{"formula": "monoclinic hafnia", "case": "N-Y pair (NO–YHf), charge -1, spin 1/2, on the O site with 4 Hf at a mean 2.20 Å, about C1 symmetry, nucleus: N with 3 Hf at 2.15 to 2.22 Å and 1 Y at 2.45 Å, part of the defect and with the most spin", "xc": "HSE", "remark": "this charge is never the stable one", "smallest-magnitude principal value of the ¹⁴N hyperfine tensor [MHz]": -18.8, "¹⁴N A-tensor eigenvalue of intermediate magnitude [MHz]": -19.4, "largest-magnitude principal value of the ¹⁴N hyperfine tensor [MHz]": 90.0, "core-polarization contribution to the ¹⁴N isotropic hyperfine coupling constant [MHz]": -36.7}